Computed values

Sr2TeS (space group P4/mmm) by r2SCAN0 (remark: doubtful: it includes the strain energy of another functional's geometry) → energy of mixing from SrTe and SrS in the Fm-3m structure 106.0 meV/atom